- HBr on a fluorinated bixbyite Y2O3(111) slab with 9.3 surface F per nm², coverage 0.52 per nm², reacted: split into Br (on Y) and H (on O), 1 Br-H bond opened: RPBE-D3//r2SCAN+rVV10 (remark: not checked against measurements; one of several forms of this termination; other products may be lower) reactive adsorption energy from the gas (negative if exothermic) -1.36 eV
- iPrOH adsorbed on bare β-Si3N4(0001), coverage 0.67 per nm², reacted: split into C3H7O (on Si) and H (on N), 1 O-H bond opened: RPBE-D3//r2SCAN+rVV10 (remark: not checked against measurements; the surface is metastable, as it has a lower form; other products may be lower) reactive adsorption energy from the gas (negative if exothermic) -3.49 eV